Simulation summary

With r2SCAN meta-GGA, we obtain for inverse Heusler Fe₂CoSi an electronic DOS in a window of about ±0.4 eV centered on the Fermi energy of 0.530 states/eV per atom, a spin polarization near E_F of -6.80 % and a largest local spin magnetic moment μ_spin of 2.818 μ_B.
Calculations on C substituting for N in Ti2N [P-3m1] (1 in 9) with r2SCAN+D3(BJ)-ATM yield a ΔE_sub of 2.15 eV.